crystal & system & functional & ⟨N$_{bonds}$⟩ (molecule–surface) [per molecule] & mean bond length between adsorbate S and surface Mo [Å] \\
\hline
clean Mo(110) & ordered monolayer of the thiol C12H10S (R-SH → RS* + ½ H2, R = biphenyl-4-yl), 3.58 molecules/nm², 1 per cell & rev-vdW-DF2 & 3 & 2.49 \\